[PBE] D022 TaPd3(100) surface (space group I4/mmm, #139), d_slab = 7.9 Å: surface energy = 2.08 J/m²
[BLYP] tetragonal gallium bismuthide(100) surface (space group P4/nmm, #129), d_slab = 7.0 Å (remark: doubtful: it includes the strain energy of another functional's geometry): surface energy = 0.18 J/m²
[PBE] monoclinic indium monotelluride(110) surface (space group C2/m, #12), d_slab = 8.3 Å (remark: doubtful: it includes the strain energy of another functional's geometry): surface energy = 0.07 J/m²
[vdW-DF-cx] orthorhombic TaNbAsP(010) surface (space group Imm2, #44), d_slab = 3.4 Å (remark: doubtful: it includes the strain energy of another functional's geometry): surface energy = 2.21 J/m²
[SevenNet-0+D3(BJ) (machine-learned potential)] monoclinic Sc4AlN5(100) surface (space group C2/m, #12), d_slab = 9.1 Å: surface energy = 3.62 J/m²
[MACE-MPA-0 (machine-learned potential)] tetragonal lutetium nickel borocarbide(100) surface (space group I4/mmm, #139), d_slab = 8.7 Å: surface energy = 2.06 J/m²
[PBEsol] rock-salt calcium selenide(001) surface, d_slab = 5.9 Å: surface energy = 0.42 J/m²
[optB88-vdW] B1 aluminum arsenide(001) surface, d_slab = 13.1 Å (remark: doubtful: it includes the strain energy of another functional's geometry): surface energy = 0.54 J/m²
[PBE] orthorhombic W2Si3Ge(010) surface (space group Amm2, #38), d_slab = 4.6 Å: surface energy = 2.00 J/m²
[PBE+D4] hexagonal AgCuAl2O4(11-20) surface (space group P-6m2, #187), d_slab = 7.3 Å (remark: doubtful: it includes the strain energy of another functional's geometry): surface energy = 1.61 J/m²
[PBE+D3] rhombohedral HgCdSeTe(11-20) surface (space group R3m, #160), d_slab = 9.1 Å (remark: doubtful: it includes the strain energy of another functional's geometry): surface energy = 0.35 J/m²
[PBEsol] rock-salt manganese(II) oxide(001) surface (space group Fm-3m, #225), d_slab = 13.0 Å (remark: not the ground state): surface energy = 0.66 J/m²
[MACE-MPA-0 (machine-learned potential)] Li2IrReO6 (space group R-3), (11-20) surface, 7.7 Å film: surface energy = 0.94 J/m²
[PET-MAD-S 1.6+D3(BJ) (machine-learned potential)] trigonal Ga2PAs(11-20) surface (space group P3m1, #156), d_slab = 5.9 Å: surface energy = 0.87 J/m²
[WC] orthorhombic Nb2AsP(010) surface (space group Imm2, #44), d_slab = 15.3 Å (remark: doubtful: it includes the strain energy of another functional's geometry): surface energy = 2.75 J/m²
[MACE-MPA-0+D3(BJ) (machine-learned potential)] rock-salt calcium oxide(110) surface, d_slab = 13.3 Å: surface energy = 1.85 J/m² [observed: CaO (Fm-3m): mean surface energy = 1.31 J/m² (heat of solution)]